Computed values

## In-Ga-Zn oxide (amorphous, 1:3:6 metal atomic ratio), Ga atom (with a share of the trapped electrons; neighbours O at 1.88, 1.89 and 1.96 Å; nearest metal Ga at 2.39 Å; 1.73 Å from the defect) at an O vacancy with one H 3.7 Å away (charge -1; as H on metal; the missing O was bonded to 1 Ga and 3 Zn; the metals nearest to the vacant site are Ga at 1.3 Å, Ga at 1.7 Å, Zn at 2.3 Å, Zn at 3.3 Å and Zn at 3.4 Å)
LAK ΔSCF on r²SCAN geometries results
remark: not checked against measurements; a learned potential made the glass; metals trap two of the electrons, and in HSE06 such forms are almost never as stable as charge +1; without the cell's charged background, about 0.2 eV higher per unit of positive charge
core-level Ga 2p binding-energy shift (relative to its element's mean in the defect-free film): -0.16 eV

## SiH3CH3 on Ni/Si-terminated NiSi(111) with 6.9 preadsorbed Cl atoms/nm², 1.16 nm² of surface per periodic cell
rev-vdW-DF2 results
remark: this method missed its lab check on clean surfaces; it binds differently on the clean surface
change in adsorption energy from the clean surface (positive if weaker): -0.04 eV

## ordered Hf0.5Zr0.5O2 (space group Pc), substitutional zinc impurity at the hafnium site (Zn_Hf), ferroelectric orthorhombic phase with alternating (001) planes of Hf and Zr, q = -1, S = 1/2, near-C1 symmetry
DD-PBE0 on HSE06 geometries results
remark: this charge is never the stable one
net spin on all the Hf atoms: -0.01 electrons
net spin on all the O atoms: 1.03 electrons
net spin on all the Zn atoms: 0.00 electrons
net spin on all the Zr atoms: -0.02 electrons

## a shorted capacitor of wurtzite GaN (0001) between MoO2-ended SrMoO3(001) electrodes, 8 cation planes thick, cubic perovskite SrMoO3 strained to fit the film, abrupt single-domain model
PBEsol with a finer k-mesh on r²SCAN+rVV10 geometries results
remark: the same calculation in r2SCAN+rVV10 missed its lab check; a band edge is near the Fermi level in r2SCAN+rVV10, so carriers may spill into the film; includes any change in the interface's bonding
change in the electron barrier on polarization switching (pointing away from the electrode minus toward it): 1.08 eV

## pristine (-111) facet of m-HfO2, C atom (in C3H5O2; bonded to 2 O and C) of reacted EtCOOH (split into C3H5O2 (on Hf) and H (on O)), coverage 0.76 × 10¹⁴ cm⁻²
HSE06 ΔSCF on r²SCAN+rVV10 geometries results
remark: its lab check passed, but had no case like this; other products may be lower; less sure, as electrons probably drifted into a level that the hole pulls down
core-level C 1s binding energy (from the vacuum level of the adsorbate-free surface, calibrated to one measured line): 294.14 eV

## HfO2 + 9.38 at.% Sc + 9.38 at.% V (cation basis), orthorhombic Pbca, antipolar, zero pressure, one Hf26Sc3V3O64 SQS
HSE06 on r²SCAN+rVV10 geometries results
remark: not checked against measurements
energy relative to the polar Pca21 phase: 29.1 meV per formula unit

## In-Ga-Zn oxide (amorphous, 2:3:1 metal atomic ratio), Ga atom (bonded to 4 O; 3.50 Å from the defect) at interstitial H (charge -1; as a hydroxyl; nearest metals In at 2.3 Å, Ga at 2.5 Å, Ga at 2.6 Å, Ga at 2.7 Å and Zn at 3.0 Å)
LAK on r²SCAN geometries results
remark: such values missed their lab check; a learned potential made the glass; metals trap two of the electrons, and in HSE06 such forms are almost never as stable as charge +1; includes a lasting rearrangement of the glass; the sign means little, as η is near 1
quadrupole coupling C_Q of ⁷¹Ga: -19.6 MHz

## loss of one H atom from adsorbed Rh(CH2CHCH2)(CO)2 to the Rh(111) surface, leaving Rh(CH2CHCH)(CO)2* and H*
harmonic transition-state theory on r²SCAN+rVV10//rev-vdW-DF2 results
remark: the same calculation in rev-vdW-DF2 missed its lab check on barriers; a ligand is bound by another atom than usual; the slab's lower magnetic state isn't used
log10 of the backward rate constant in s⁻¹ (300 °C, per site at unit coverages): 5.3

## (0001)-oriented SiO2 in the α-quartz phase with an uncovered, siloxane-bridged surface, reaction ZrCl4 → ZrCl3* + Cl* (dissociative adsorption), calculated in a cell of 1.44 square nanometers
RPBE//r²SCAN+rVV10 results
remark: not checked against measurements
adsorption energy before reaction (negative if bound): 0.25 eV
reaction energy (from the separated reactants to the product, at the best site found): 4.76 eV

## rock-salt magnesium monoxide, boron–vacancy defect pair (B_Mg–V_O), charge +2, spin 1/2, about Cs symmetry, nucleus: O with 6 Mg at 2.07 to 2.15 Å, 3.69 Å from the atom with the most spin
r²SCAN on HSE06 geometries results
remark: in a test radical the isotropic part was over 25% off the all-electron value
isotropic ¹⁷O hyperfine coupling a: -19.3 MHz
axial ¹⁷O hyperfine coupling b (A∥ = a + 2b): -3.20 MHz

## cubic zirconium(III) nitride (ZrN) (space group Fm-3m), cadmium diffusion via vacancies, Zr-site substitutional–vacancy pair, vacancy also on the Zr site
RPBE on r²SCAN geometries results
remark: not checked against measurements
solute-vacancy binding energy (positive if they attract): 0.04 eV

## hydroxylated monoclinic ZrO2(-111) surface (4.5 bridging OH/nm²), F atom (bonded to Xe, and to Zr of the surface) of intact adsorbed XeF2, coverage 0.75 × 10¹⁴ cm⁻²
r²SCAN ΔSCF on r²SCAN+rVV10 geometries results
remark: its lab check passed, but had no case like this; at best metastable, as a reacted form is lower; less sure, as electrons probably drifted into a level that the hole pulls down
core-level F 1s binding energy (from the vacuum level of the adsorbate-free surface, calibrated to one measured line): 689.89 eV

## Li-doped m-Hf0.5Zr0.5O2 (P21/c), 6.25 cat% Li, with 4.69% compensating O vacancies, zero pressure, one Hf15Zr15Li2O61 SQS
GGA-PBEsol results
remark: not checked against measurements; the polar phase is strongly distorted
energy relative to the polar Pca21 phase: -45.3 meV per formula unit

## the gas-phase dissociation Ti(tBu)(OMe)3 → Ti(OMe)3 + tBu
PBE0-D3(BJ)//ωB97X-D3(BJ) results
remark: not checked against measurements
bond dissociation energy at 0 K: 1.93 eV

## In-Ga-Zn oxide (amorphous, 10:1:1 metal atomic ratio), O atom (bonded to 4 In at 2.14 to 2.50 Å), pristine structure from quench run 5
HSE06 on r²SCAN geometries results
remark: such values missed their lab check; a learned potential made the glass
quadrupole coupling C_Q of ¹⁷O: 4.41 MHz

## CuAu-I ordered In0.5Ga0.5As (space group P-4m2), substitutional platinum impurity at the gallium site (Pt_Ga), ordered alloy, lowest-energy configuration for each charge state
r²SCAN results
remark: the spin is unsure; not checked against measurements
relaxation volume (charge +1, Fermi level at the valence band top): -1.3 Å³
relaxation volume (charge +1, Fermi level at the conduction band bottom): 14.1 Å³
slope of the formation energy with tensile biaxial strain in the (001) plane (charge +1, Fermi level at the valence band top): -89 meV/%
slope of the formation energy with tensile strain under uniaxial stress along [100] of the tetragonal cell (charge +1, Fermi level at the valence band top, minimum over orientations): -107 meV/%
slope of the formation energy with tensile strain under uniaxial stress along [100] of the tetragonal cell (charge +1, Fermi level at the valence band top, maximum over orientations): 19 meV/%

## bare (111)-oriented iridium surface, surface Ir atom (bonded to H and 9 Ir, and to Si of the adsorbate; 0.2 Å above the adsorbate-free surface's top heavy atom) beside reacted SiH2(NHtBu)2 (split into C8H20N2Si (on Ir) and 2 × H (on Ir)), coverage 0.63 × 10¹⁴ cm⁻²
PBEsol ΔSCF on r²SCAN+rVV10 geometries results
remark: its lab check passed, but had no case like this; other products may be lower
core-level Ir 4f7/2 binding energy (from the Fermi level, calibrated to one measured line): 60.57 eV
core-level Ir 4f7/2 binding-energy shift (relative to the substrate's own line): -0.24 eV

## otherwise H-terminated diamond(001)-(2×1) surface, reaction CH3* + H* → CH4(g) (recombinative desorption) at the two atoms of one dimer (C-CH3 and C-H), cell cross-section 1.01 nm² parallel to the surface
HSE06-D3(BJ)//r²SCAN+rVV10 results
remark: not checked against measurements
reaction energy (to the separated products): 3.14 eV
reaction energy (to the adsorbed products, before desorption): 2.99 eV
desorption energy of the gaseous product: 0.15 eV

## nitrogen-doped CdTe (F-43m) with a dopant concentration of 4.5×10²⁰ atoms/cm³ (3.12% of the tellurium replaced), periodic doping, neutral charge state, lattice vectors held at pristine r2SCAN+rVV10 values, SOC off
r²SCAN results
remark: not checked against measurements
shift on doping of the lowest level into which the conduction band edge splits: -0.217 eV
spectral weight of the lowest level into which the conduction band edge splits: 86 %
shift on doping of the second-lowest level into which the conduction band edge splits: 0.800 eV
spectral weight of the second-lowest level into which the conduction band edge splits: 9 %

## 4H-carborundum (space group P6_3mc), gallium–oxygen defect pair (Ga_Si–O_C), 4H polytype, charge 0, spin 1/2, on the hexagonal site of Si and the quasi-cubic site of C, about C1 symmetry, nucleus: O with 2 Si at 1.76 Å and 1 Ga at 2.15 Å, part of the defect, 2.45 Å from the atom with the most spin
r²SCAN on HSE06 geometries results
net spin on the atom (in its Voronoi cell): 0.098 electrons

## amorphous oxide of In and Ga in the atomic ratio 1:2, O atom (bonded to 4 Ga; 3.44 Å from the defect) at interstitial H (charge +1; as a hydroxyl; nearest metals Ga at 2.4 Å, Ga at 2.5 Å, In at 3.0 Å, Ga at 3.2 Å and Ga at 3.3 Å)
r²SCAN results
remark: not checked against measurements; a learned potential made the glass; includes a lasting rearrangement of the glass; without the cell's charged background, about 0.2 eV higher per unit of positive charge; with the core hole its sign may differ
initial-state O 1s binding-energy shift (relative to its element's mean in the defect-free film): 0.97 eV
initial-state O 1s binding-energy shift (relative to the same atom without the defect): -0.13 eV

## cubic germanium (Ge) (space group Fd-3m), interstitial Co at the full screw dislocation core, Burgers vector 1/2⟨110⟩, line along ⟨110⟩, core structure: glide set, reconstructed with a double period, one defect per 16.1 Å of line
r²SCAN results
remark: this method missed its lab check in Si
binding energy to the dislocation (positive if they attract, charge 0): 1.07 eV

## the aqueous cleavage of the Si-N bond of Si(OH)3-NHSi(NH2)3 (a cluster model of silicon nitride) by HF2⁻, 3 further explicit waters, etchant at 1 mol/L, associative path
ωB97M-V/SMD//B3LYP-D4 results
remark: this method missed its lab check; ωB97M-V's Si-N barriers are far below those from measured etch rates
Gibbs energy barrier at 25 °C (largest rise from the reactants or any minimum reached first): 57.6 kJ/mol
log10 of the Eyring rate per bond in s⁻¹ (25 °C, 1 mol/L of etchant): 2.7
log10 of the second-order Eyring rate constant per bond in L mol⁻¹ s⁻¹ (25 °C, dilute limit): 3.5

## adlayer of PtCp on Pt(111), 1.69 nm² of surface per periodic cell
rev-vdW-DF2 results
work function (5.3 per nm²): 4.47 eV
mean Bader charge per adsorbate (5.3 per nm²): 0.03 e